Computed values

When CsRbTlBi (Imm2) is calculated with r2SCAN+rVV10, the real part of the dielectric function at 633 nm is 5.4 and the dielectric loss factor ε″ at 633 nm wavelength is 6.5.

We ran r²SCAN on HfRu5Ga4 (P4/mmm) and found that its real part of the dielectric function at 633 nm is 6.3 and its dielectric loss factor ε″ at 633 nm wavelength is 10.

When Sr2Pd3GaSn4 (P-4m2) is calculated with r²SCAN, the real part of the dielectric function at 633 nm is -8.7 and the dielectric loss factor ε″ at 633 nm wavelength is 15.

We ran r2SCAN+rVV10 on Sn4BiSb2 (R-3m) and found that its real part of the dielectric function at 633 nm is -41 and its dielectric loss factor ε″ at 633 nm wavelength is 21.